Computed values

Crystal & Symmetry & Case & Method & Remark & Result \\
\hline
amorphous InGaZnO4 & - & Zn atom (bonded to 4 O; 2.98 Å from the defect) at an O vacancy (charge 0; the missing O was bonded to 1 In, 1 Ga and 1 Zn; nearest metals In at 1.6 Å, Ga at 1.7 Å, Zn at 2.2 Å, Zn at 3.0 Å and Ga at 3.6 Å) & r²SCAN & not checked against measurements; a learned potential made the glass; with the core hole its sign may differ & initial-state Zn 1s core-level binding energy shift relative to the Zn average in the defect-free film 0.50 eV; initial-state contribution to the Zn 1s binding energy shift, referenced to the same atom with no defect present 0.05 eV \\
(0001) face of ruthenium with 25% of its hcp hollows filled by oxygen in a 2×2 superstructure & - & surface Ru atom (bonded to 9 Ru, and to C of the adsorbate; 1.2 Å below the adsorbate-free surface's top heavy atom) beside intact adsorbed thiophene, adsorbed at a surface density of 0.99 × 10¹⁴ per cm² & RPBE ΔSCF on r²SCAN+rVV10 geometries & its lab check passed, but had no case like this; partly dissociated, with a bond stretched by over 18%; a bond of the surface opens & Ru 3d5/2 binding energy (referenced to the Fermi level, calibrated to one measured line) 279.61 eV; Ru 3d5/2 relative binding energy (substrate line set to zero) -0.38 eV \\
substitutional N at the O site in a-InGaZnO with In:Ga:Zn = 4:2:3 & - & O site with Zn–O = 1.90 Å and In–O = 2.05, 2.19 Å before defect formation, E$_F$ = E$_{CBM}$, chemical potentials from ½N$_2$ and ½O$_2$ & r²SCAN & a learned potential made the glass; not checked against measurements, and a related check on crystals missed; one site in one model; may include the glass's own relaxation & E^f (q = +1) 4.79 eV; E^f (q = -1) 4.14 eV \\
dissociative electron attachment to gas-phase GeF$_2$Br$_2$ yielding GeFBr$_2$⁻ + F & - & - & r²SCAN-D4//ωB97X-D3(BJ) & not checked against measurements & thermochemical threshold at 0 K 1.26 eV \\
the reaction CHNH2* → CNH2* + H* on Si/Ti-terminated C54-TiSi2(131) (axes a < b < c) & - & - & harmonic transition-state theory on rev-vdW-DF2 & this method missed its lab check on barriers & log10 of the forward rate constant in s⁻¹ at 200 °C 6.4; log10 of the forward rate constant in s⁻¹ at 300 °C 7.6; log10 of the forward rate constant in s⁻¹ at 400 °C 8.4; log10(k$_{rev}$/s⁻¹) at 300 °C, per site at unit coverages 8.5 \\
wurtzite GaN & P6$_3$mc & interstitial Ir atom, total magnetic moment 1 μB for q = 0 and 0 μB for q = -1 & DD-r²SCAN & such values missed their lab check & 0 K emission peak width (FWHM) for capture of a VBM hole by the -1 charge state 0.38 eV \\
tetragonal (P42/nmc) ZrO2 with Gd on 3.12% of the cation sites, Ga on 3.12% of the cation sites and compensating vacancies on 1.56% of the O sites & - & stress-free, one quasi-random Zr30GdGaO63 cell & LDA & not checked against measurements & shortest pseudocubic lattice parameter 5.038 Å; intermediate axis length of the pseudocubic unit cell 5.043 Å; longest cell edge in the pseudocubic setting 5.102 Å \\
amorphous SiO$_2$ (low density) & - & one CO molecule, lowest-energy interstitial site of one cell, centre 3.31 Å from the nearest pristine host atom, shortest contact with the host C···O 3.21 Å, static configuration & r²SCAN+rVV10 & the glass is a bond-switching model & largest harmonic wavenumber of the guest species with the host immobilized 2180 cm⁻¹; 2nd highest harmonic eigenfrequency of the guest with the glass immobilised 140 cm⁻¹; 3rd highest harmonic frequency of the guest (host atoms fixed) 80 cm⁻¹; 4th highest harmonic frequency of the guest (host atoms fixed) 60 cm⁻¹; 5th highest harmonic frequency of the guest (host atoms fixed) 50 cm⁻¹; 6th highest harmonic frequency of the guest (host atoms fixed) 40 cm⁻¹ \\
the gas-phase reaction Al(OtBu)3 + NH3 → Al(NH2)(OtBu)2 + tBuOH & - & - & r²SCAN-D4//PBE0-D3(BJ) & not checked against measurements; the saddle lies below the separated products; the reactants first form a complex; the barrier from the reactants' complex may be much higher & enthalpy of activation at 298 K (one step, relative to separated reactants) -44.9 kJ mol⁻¹ \\
β-Si$_3$N$_4$ & - & interstitial Ta atom, defect charge 0, electron spin 1/2, point symmetry ~S$_6$ & PBEsol on HSE06 geometries & - & total net spin on nitrogen atoms 0.23 electrons; total net spin on silicon atoms 0.03 electrons; total net spin on tantalum atoms 0.73 electrons \\
CH$_3$CH$_2$C_ads on molybdenum (110) & - & - & rev-vdW-DF2 & - & shortest C–Mo bond length between adsorbate and surface 2.07 Å; largest C-C bond length inside the adsorbate 1.53 Å; longest C-H bond length in the adsorbate 1.11 Å \\
a-HfO$_2$ with an OH site density of 6.7 sites/nm² & - & reaction O-H* + Ru(EtCp)(NC4H4) → O-Ru(NC4H4)* + EtCpH (Ru(EtCp)(NC4H4) = (ethylcyclopentadienyl)(pyrrolyl)ruthenium), 1.19 nm² supercell & r²SCAN+rVV10 & one patch of a glass that a learned potential made & QTAIM charge of the reacting O atom at the transition state -1.25 e; QTAIM charge of the reacting H atom at the transition state 0.38 e; QTAIM charge of the reacting Ru atom at the transition state 0.84 e \\
NiSi & Pnma & Ge randomly substituted for Si, Si-site fraction 6%, overall site fraction 3.1/100 & r²SCAN on PBEsol geometries & - & approximate Ni share of the projected DOS at the Fermi level 80 %; approximate Si share of the projected DOS at the Fermi level 18 %; approximate Ge share of the projected DOS at the Fermi level 2 % \\
gas-phase GaO(OH) fragmentation yielding GaO and OH & - & - & PBE0-D3(BJ)//ωB97X-D3(BJ) & not checked against measurements & bond dissociation energy D_0 3.60 eV \\
gas-phase dissociation RuEt(CO)2⁺ → RuEt(CO)⁺ (rearranged) + CO & - & - & ωB97M-V//ωB97X-D3(BJ) & not checked against measurements; a ground state's spin is unsure & fragmentation energy at 0 K 1.69 eV \\
carbon–copper neutral-atom pair in isolation & - & lowest electronic state identified & scalar-relativistic r²SCAN & - & energy of the HOMO with the atoms 1.5 Å apart -5.25 eV \\